Calculated properties

Calculations on the protolytic ligand substitution of Al(CH₃)₃(g) with (CH₃)₃CNH₂(g) that produces Al((CH₃)₃CNH)(CH₃)₂(g) and releases CH₄(g) with ωB97X-D3(BJ) yield a reaction entropy at 298 K and 1 bar of -40.1 J/(mol K).